Computed values

Crystal	System	Method	Remark	Result
•Si≡Si3 defect near the Al₂O₃/Si(001) interface	0.9 Å into the Si from interface 1, the upper (001) face of Si against Al2O3, total charge 0, reaction: Si-H + H′2 → Si-H′ + HH′	RPBE	one path at one site in one model; the same calculation in HSE06 missed its lab check	EIS − [E(neutral passivated site) + E(H₂, gas)] 0.66 eV; final-state energy relative to the isolated neutral passivated site and gas-phase H₂ 0.66 eV
a Ga dangling bond (backed by two As and one O) near the interface of Al2O3 on cation-terminated In0.5Ga0.5As(001)	0.5 Å into the In0.5Ga0.5As from interface 2, the lower cation-terminated (001) face of In0.5Ga0.5As against Al2O3, total charge 0, reaction: Ga-H + H′2 → Ga-H′ + HH′	r2SCAN meta-GGA	one path at one site in one model; the reactants have a lower arrangement; not checked against measurements	EIS − [E(neutral passivated site) + E(H₂, gas)] 0.67 eV
a C dangling bond (backed by three Si) near the interface of SiO2 on the polar faces of 4H-SiC	0.8 Å into the 4H-SiC from interface 2, the C face, (000-1), of 4H-SiC against SiO2, total charge 0, reaction: C-H + H′2 → C-H′ + HH′	HSE06 hybrid DFT	one path at one site in one model; this method missed its lab check	EIS − [E(neutral passivated site) + E(H₂, gas)] 0.12 eV; transition-state energy relative to the isolated neutral passivated site and gas-phase H₂ 3.74 eV; final-state energy relative to the isolated neutral passivated site and gas-phase H₂ 0.12 eV
a Si dangling bond (backed by two O and one Si) near the interface of SiO2 on Si(110)	1.4 Å into the amorphous SiO2 from interface 1, total charge 0, reaction: Si-H + H′2 → Si-H′ + HH′	RPBE	one path at one site in one model; the same calculation in HSE06 missed its lab check	EIS − [E(neutral passivated site) + E(H₂, gas)] 0.88 eV; transition-state energy relative to the isolated neutral passivated site and gas-phase H₂ 2.68 eV; final-state energy relative to the isolated neutral passivated site and gas-phase H₂ 0.28 eV
near-interface N dangling bond with mixed back bonds (two Si, one Ga) for Si₃N₄ on polar-oriented Al₀.₂₅Ga₀.₇₅N	1.1 Å into the amorphous Si3N4 from interface 1, the metal face, (0001), of Al0.25Ga0.75N against Si3N4, total charge 0, reaction: N-H + H′2 → N-H′ + HH′	r2SCAN+rVV10	one path at one site in one model; an end point may not be fully relaxed; the path dips below its start; not checked against measurements	EIS − [E(neutral passivated site) + E(H₂, gas)] 1.83 eV
N3≡Ga• dangling bond near the Si₃N₄/GaN polar-face interfaces	0.6 Å into the GaN from interface 1, the Ga face, (0001), of GaN against Si3N4, total charge 0, reaction: Ga-H + H′2 → Ga-H′ + HH′	r2SCAN meta-GGA	one path at one site in one model; the H2 is bound to the site; not checked against measurements	EIS − [E(neutral passivated site) + E(H₂, gas)] 0.82 eV; transition-state energy relative to the isolated neutral passivated site and gas-phase H₂ 1.53 eV
•Si≡Si3 defect near the Si₂N₂O/Si(001) interface	1.0 Å into the Si from interface 2, total charge 0, reaction: Si-H + H′2 → Si-H′ + HH′	RPBE	one path at one site in one model; the same calculation in HSE06 missed its lab check	EIS − [E(neutral passivated site) + E(H₂, gas)] 1.09 eV; transition-state energy relative to the isolated neutral passivated site and gas-phase H₂ 2.80 eV; final-state energy relative to the isolated neutral passivated site and gas-phase H₂ 1.09 eV
Si dangling bond with two N and one O back bonds near the Si(001)/Si₄O₅N₂ interface	1.9 Å into the amorphous Si4O5N2 from interface 1, total charge 0, reaction: Si-H + H′2 → Si-H′ + HH′	HSE06 hybrid DFT	one path at one site in one model; not checked against measurements	EIS − [E(neutral passivated site) + E(H₂, gas)] 0.03 eV; transition-state energy relative to the isolated neutral passivated site and gas-phase H₂ 2.79 eV; final-state energy relative to the isolated neutral passivated site and gas-phase H₂ 0.01 eV